Crystal	Space group	System	Theory	Remark	Result
Nb2Ir6B	Fm-3m	(110) surface	r2SCAN meta-GGA	-	surface energy γ 2.54 J/m^2
GaMn₂Zn	#123	(111) slab	r2SCAN meta-GGA	on (111), next to Mn and Zn	DFT-r2SCAN energy of side-by-side N₂ dissociation products -0.23 eV
SiTeS	P21/c	-	r2SCAN+rVV10	-	compression modulus 18 GPa
ZrNb3C4	Cmmm	-	r2SCAN meta-GGA	-	rigidity modulus 206 GPa; Young's modulus (Y) 500 GPa
Bi2AsS2	P-1	-	rev-vdW-DF2	-	cell volume per atom 28.1 Å3/atom
La4N3F	Cmmm	(201) surface	r2SCAN meta-GGA	-	surface energy γ 0.74 J/m^2
LuO₃Ti perovskite	-	-	r2SCAN+U	-	heat of formation -3.56 eV per atom
Sc₅Si₃	#193	(10-12) slab	r2SCAN meta-GGA	-	work function 3.73 eV
Dy2MgSi2	P4/mbm	(100) surface	r2SCAN meta-GGA	-	work function 3.89 eV
ErGe₂Mn₂	#139	(112) slab	r2SCAN+rVV10	-	surface energy γ 1.47 J/m^2
GeSe₂Sr	#14	-	r2SCAN+rVV10	-	crystal density 4.82 g cm⁻³; E_hull (compound itself excluded from the hull) 48 meV/atom; cohesive energy E_c 4.14 eV per atom
Rb3AuSi4	Pmmn	-	r2SCAN meta-GGA	-	calculated E_g (direct) 1.26 eV